Sr4In2Hg6Sn3Ge5 [Fmm2]; rVV10; near-Fermi-level density of states (DOS, window half-width ≈ 0.4 eV): 0.315 states/eV per atom
monoclinic Ca-Cu-Au-Sn compound CaCuAuSn2 [P2/c]; HSE06; near-Fermi-level density of states (DOS, window half-width ≈ 0.4 eV): 0.322 states/eV per atom
monoclinic Fe-Mn compound Fe2Mn [C2/m], [010] axis strained uniaxially by +3%; HSE06; near-Fermi-level density of states (DOS, window half-width ≈ 0.4 eV): 0.400 states/eV per atom; largest atomic spin magnetic moment: 3.439 Bohr magnetons
orthorhombic Ta-Nb-Mo-W compound TaNb2MoW12 [Fmmm], at 8 gigapascals; HSE06; near-Fermi-level density of states (DOS, window half-width ≈ 0.4 eV): 0.326 states/eV per atom
tetragonal Ti-Ir compound TiIr2 [I4_1/amd], at the lattice parameters of TiCo2; TASK; near-Fermi-level density of states (DOS, window half-width ≈ 0.4 eV): 0.431 states/eV per atom
orthorhombic W3NbS6Te2 [Imm2], at the lattice parameters of W3VS6Te2; r²SCAN+D3(BJ); near-Fermi-level density of states (DOS, window half-width ≈ 0.4 eV): 0.282 states/eV per atom
Ru2MoAl7Co [Cm]; HISS; near-Fermi-level density of states (DOS, window half-width ≈ 0.4 eV): 0.136 states/eV per atom; spin polarization ratio near the Fermi energy: -5.17 %; largest atomic spin magnetic moment: 1.865 Bohr magnetons
W3VMn8 [P3m1], -1.2% biaxial strain in the (0001) plane; PBEsol; near-Fermi-level density of states (DOS, window half-width ≈ 0.4 eV): 1.320 states/eV per atom; E_strain: 5.840 meV/atom; mean in-plane normal stress in the tension-positive convention: -6.718 GPa
HfWO4 [P4/nmm]; PBEsol; near-Fermi-level density of states (DOS, window half-width ≈ 0.4 eV): 0.690 states/eV per atom
orthorhombic ordered Hf0.5Zr0.5Mo3N4 [Fmmm]; AM05; near-Fermi-level density of states (DOS, window half-width ≈ 0.4 eV): 0.561 states/eV per atom
monoclinic Ag2P2O7 [C2/m]; PBEsol; near-Fermi-level density of states (DOS, window half-width ≈ 0.4 eV): 0.307 states/eV per atom
Ti4S6TeSe [P1], on the lattice of Mo4S6TeSe; rev-vdW-DF2; near-Fermi-level density of states (DOS, window half-width ≈ 0.4 eV): 0.569 states/eV per atom